Within PBE+D3, N at the C position in LiC6 [Cmmm] (1-in-24 replacement) (remark: doubtful: it includes the strain energy of another functional's geometry) is found to have a substitutional energy of 1.3 eV.
A neutral Re-on-Si antisite defect (6-fold site) in NbReSi [P31m] (27 atoms per supercell, pure elements as reference) was studied in PBE, where its formation enthalpy equals 2.7 eV.
Within PBEsol, Cr at the Co position in CoZnO2 [R-3m] (1-in-7 replacement) (remark: not the ground state) is found to have a mean density of states in a window of roughly ±0.4 eV centred on EF of 0.481 states/eV per atom, a spin polarization near the Fermi level of -95.05 %, a total spin moment ms of the cell of 20.01 μB and a largest local spin magnetic moment μ_spin of 2.761 μB.
The (001) surface of pyrite-type OsS2 [Pa-3] (5.6 Å film) was studied in PBEsol, where its γ_surf equals 1.6 J m⁻².
the theta-Al2O3(1 0 0) surface (film thickness 5.7 Å) was studied in PBE+D3, where its ionization potential equals 7.0 eV.
the ordered Hf0.25Zr0.75O2(0 0 1) surface [Immm] (film thickness 10.4 Å) was studied in MACE-MPA-0 (machine-learned potential), where its γ_surf equals 0.9 J m⁻².
Within PBEsol, the Ga2NP(1 0 0) surface [Pmn21] (film thickness 5.2 Å) is found to have an ionization potential of 5.6 eV.
Ga at the Hg position in CsCl-type CaHg (1-in-16 replacement) was studied in r2SCAN, where its substitutional energy equals 0.3 eV.
the NiFe(1 0 0) surface [Pmmn] (film thickness 3.8 Å) was studied in LDA, where its total magnetic moment per atom equals 1.7 μB/atom.
Within WC, Br at the Se position in a sheet of VSe2 (Br doping level: 4.17%) is found to have an electron work function of 5.0 eV.
Within PBE, AgIn [C2/m] is found to have a lattice parameter along the a axis of 5.199 Å, a cell length b of 3.588 Å, a lattice parameter c of 4.964 Å, a mass per unit volume of 8.511 g/cc, a mean distance to the closest neighbouring atom of 2.909 Å and a cell angle beta (conventional cell) of 110.2 °.
the cubic SrSi2(0 0 1) surface (film thickness 8.1 Å) was studied in PET-OMat-S (machine-learned potential), where its γ_surf equals 0.7 J m⁻².
Within HSE06@PBE, the Ga3AsP2(1 0 0) surface [Cmc21] (film thickness 5.8 Å) is found to have an ionization potential of 5.9 eV.
Within LDA, the (11-20) surface of Sn5SSe4 [R-3m] (4.2 Å film) is found to have an electron affinity χ of 3.8 eV.
Within r2SCAN, a 2D slab of Mo2VS4Se2 [Cm] (thickness of 2 layers) is found to have a total magnetic moment per atom of 0.1 μB/atom.
A (100) film of VO2 (about 11 Å thick) was studied in LDA, where its mean density of states in a window of roughly ±0.2 eV centred on EF equals 0.520 states/eV per atom, its spin polarization near the Fermi level equals 63.59 % and its largest local spin magnetic moment μ_spin equals 1.321 μB.